{"formula": "NbRuCo₄", "sg": "F4̄3m", "xc": "MACE-MPA-0 (machine-learned potential)", "polycrystalline longitudinal elastic wave velocity vl [km s⁻¹]": 6.107, "transverse elastic wave velocity in the polycrystal [km s⁻¹]": 3.163, "Debye characteristic temperature from elastic data [K]": 455.5}
{"formula": "NpGa2", "sg": "Fd-3m", "xc": "MACE-MPA-0 (machine-learned potential)", "polycrystalline longitudinal elastic wave velocity vl [km s⁻¹]": 3.579, "transverse elastic wave velocity in the polycrystal [km s⁻¹]": 1.794, "Debye characteristic temperature from elastic data [K]": 223.7}
{"formula": "YPt₂Ni", "sg": "P4/mmm", "xc": "DFT-r2SCAN", "polycrystalline longitudinal elastic wave velocity vl [km s⁻¹]": 4.396, "transverse elastic wave velocity in the polycrystal [km s⁻¹]": 2.312, "Debye characteristic temperature from elastic data [K]": 303.6}
{"formula": "Au₂CdSiS₃Se", "sg": "Cm", "xc": "DFT-PBEsol", "polycrystalline longitudinal elastic wave velocity vl [km s⁻¹]": 3.188, "transverse elastic wave velocity in the polycrystal [km s⁻¹]": 1.494, "Debye characteristic temperature from elastic data [K]": 179.5}
{"formula": "Co₆Sn₅Al", "sg": "Cmmm", "xc": "DFT-PBEsol", "polycrystalline longitudinal elastic wave velocity vl [km s⁻¹]": 4.442, "transverse elastic wave velocity in the polycrystal [km s⁻¹]": 1.809, "Debye characteristic temperature from elastic data [K]": 251.0}
{"formula": "cesium hexachlorocerate(IV)", "sg": "Fm3̄m", "xc": "PET-OMat-S+D3(BJ) (machine-learned potential)", "polycrystalline longitudinal elastic wave velocity vl [km s⁻¹]": 2.173, "transverse elastic wave velocity in the polycrystal [km s⁻¹]": 1.058, "Debye characteristic temperature from elastic data [K]": 109.7}
{"formula": "La₂FeTe", "sg": "R3̄m", "xc": "DFT-r2SCAN", "polycrystalline longitudinal elastic wave velocity vl [km s⁻¹]": 3.182, "transverse elastic wave velocity in the polycrystal [km s⁻¹]": 1.522, "Debye characteristic temperature from elastic data [K]": 161.1}
{"formula": "Hf₂ZnAl", "sg": "Amm2", "xc": "DFT-PBEsol", "polycrystalline longitudinal elastic wave velocity vl [km s⁻¹]": 4.647, "transverse elastic wave velocity in the polycrystal [km s⁻¹]": 2.710, "Debye characteristic temperature from elastic data [K]": 340.4}
{"formula": "BaMoSe₃", "sg": "Pm3̄m", "xc": "PET-MAD-S 1.6 (machine-learned potential)", "polycrystalline longitudinal elastic wave velocity vl [km s⁻¹]": 4.031, "transverse elastic wave velocity in the polycrystal [km s⁻¹]": 2.074, "Debye characteristic temperature from elastic data [K]": 235.4}
{"formula": "LiIrNiGa", "sg": "F-43m", "case": "on the lattice of MgIrNiGa", "xc": "PET-OMat-S (machine-learned potential)", "polycrystalline longitudinal elastic wave velocity vl [km s⁻¹]": 3.997, "transverse elastic wave velocity in the polycrystal [km s⁻¹]": 2.220, "Debye characteristic temperature from elastic data [K]": 306.7}
{"formula": "Mn₂Zn₅Ga", "sg": "Pbam", "xc": "DFT-r2SCAN", "polycrystalline longitudinal elastic wave velocity vl [km s⁻¹]": 4.878, "transverse elastic wave velocity in the polycrystal [km s⁻¹]": 2.799, "Debye characteristic temperature from elastic data [K]": 385.7}
{"formula": "lead zinc tungstate", "sg": "Fm3̄m", "xc": "PET-OMat-S (machine-learned potential)", "polycrystalline longitudinal elastic wave velocity vl [km s⁻¹]": 4.499, "transverse elastic wave velocity in the polycrystal [km s⁻¹]": 2.083, "Debye characteristic temperature from elastic data [K]": 294.4}